Q: What does r²SCAN + Landauer transport give for Mn at the Σ11 (113)[1-10] symmetric tilt grain boundary in fcc Cu (substituting for Cu, 3.14 solute atoms per nm²) (remark: this method missed its lab check on pure metals' clean boundaries; what a magnetic solute adds depends strongly on the functional; may not be converged)?
A: The solute-induced increase in specific grain boundary resistance is 0.105 fΩ m², the ASR (area-specific resistance) is 0.170 fΩ m², the average electron reflection coefficient is 16.2 % and the area-normalized Landauer conductance is 0.9516 ×10¹⁵ S/m².

Q: What does PBEsol + Landauer transport give for P at the Σ3 (111)[1-10] symmetric tilt grain boundary in bcc Mo (interstitial site, solute coverage 5.82 atoms/nm²) (remark: the same calculation in r2SCAN missed its lab check on pure metals' clean boundaries; the solute changed the boundary's structure; may not be converged)?
A: The solute-induced increase in specific grain boundary resistance is 0.349 fΩ m², the ASR (area-specific resistance) is 1.12 fΩ m², the average electron reflection coefficient is 58.4 % and the area-normalized Landauer conductance is 0.5203 ×10¹⁵ S/m².

Q: What does PBEsol + Landauer transport give for interstitial O at the asymmetric 53° (12 -10 -2 3)/(-4 -6 10 13) grain boundary in hcp Ru (ML-potential energy ranking 30 of 161 (1 = lowest energy), solute loading 0.77 atoms per nm²) (remark: the same calculation in r2SCAN missed its lab check on pure metals' clean boundaries)?
A: The solute-induced increase in specific grain boundary resistance is 0.028 fΩ m², the ASR (area-specific resistance) is 0.816 fΩ m², the average reflection probability of electrons arriving from the (12 -10 -2 3) grain is 52.7 %, the average reflection probability of electrons arriving from the (-4 -6 10 13) grain is 59.8 % and the area-normalized Landauer conductance is 0.6899 ×10¹⁵ S/m².

Q: What does PBEsol + spin-orbit coupling + Landauer transport give for B at the Σ11 (113)[1-10] symmetric tilt grain boundary in fcc Ir (interstitial site, solute coverage 8.16 atoms/nm²) (remark: the same calculation in r2SCAN missed its lab check on pure metals' clean boundaries; may not be converged)?
A: The solute-induced increase in specific grain boundary resistance is 0.15 fΩ m², the ASR (area-specific resistance) is 0.478 fΩ m², the average electron reflection coefficient is 48.1 % and the area-normalized Landauer conductance is 1.007 ×10¹⁵ S/m².